Simulation summary

Within PBEsol ΔSCF on r2SCAN geometries, a titanium dopant on a magnesium site complexed with hydrogen in an interstitial position in rock-salt MgO (charge +1, atom: Mg with 1 H at 1.92 Å and 6 O at 2.05 to 2.26 Å, 1.9 Å from the defect) (remark: such values missed their lab check, which had only other elements; the frozen core may make Mg's shifts 10 to 20% too large) is found to have a binding-energy shift of the Mg 2p photoemission peak from its position in the defect-free material of 0.66 eV.